{"formula": "aqueous Si-N bond cleavage of Si(NH2)2-NH in the Si(NH2)2NH(SiH2NH)3 ring (silicon nitride cluster model) by HF with H3O⁺", "case": "microsolvated by 3 additional H2O, c(preassociated etchant) = 1 mol/L, associative path", "xc": "LC-ωPBE-D3(BJ)/SMD//B3LYP-D4", "remark": "this method missed its lab check", "free energy of adduct intermediate IM3 with respect to the isolated reactants at 25 °C [kJ mol⁻¹]": -86.3, "relative Gibbs energy of TS4 (Si-F bond forming, 25 °C, separated reactants = 0) [kJ mol⁻¹]": -46.0, "Gibbs free energy change from the separated reactants to the fourth intermediate (an adduct) at 25 °C [kJ mol⁻¹]": -131.1, "ΔG(TS5, Si-N breaking) at 25 °C relative to separated reactants [kJ mol⁻¹]": -79.7, "Gibbs free energy of the product complex relative to the separated reactants at 25 °C [kJ mol⁻¹]": -140.5}